{"formula": "Pd2Al3", "sg": "P-3m1", "case": "D513 structure, in tension along [0001], other stresses relaxed", "xc": "RPBE", "true tensile stress (at 15% tensile strain) [GPa]": 13.1, "true tensile stress (at 16.1% tensile strain) [GPa]": 13.2, "true tensile stress (at 17.5% tensile strain) [GPa]": 13.1, "true tensile stress (at 20% tensile strain) [GPa]": 12.5}
{"formula": "a-InGaZnO (In:Ga:Zn = 1:3:2)", "case": "Ga atom (bonded to 4 O at 1.81 to 1.90 Å) (the higher in coupling of 2 such), defect-free, quenched sample 2", "xc": "HSE06 on r2SCAN geometries", "remark": "such values missed their lab check; a learned potential made the glass", "quadrupole coupling C_Q of ⁷¹Ga [MHz]": -8.0}
{"formula": "hexagonal close-packed ruthenium", "case": "averaged over orientations, single crystal with fully diffuse surfaces", "xc": "r2SCAN + a Boltzmann size-effect model", "remark": "not checked against measurements", "square-wire resistivity at 295 K (5 nm wide) [μΩ cm]": 16.2, "square-wire resistivity at 295 K (10 nm wide) [μΩ cm]": 11.3, "square-wire resistivity at 295 K (20 nm wide) [μΩ cm]": 8.82, "square-wire resistivity at 295 K (50 nm wide) [μΩ cm]": 7.35}
{"formula": "an extra Mg atom in amorphous SiBCN with 8% H", "case": "Fermi level at mid-gap", "xc": "r2SCAN+rVV10 on r2SCAN geometries", "remark": "not checked against measurements; the glass is a bond-switching model; no lower charge was tried; the guest binds to a flaw of the glass in some cells", "most stable charge state [e]": 0.00}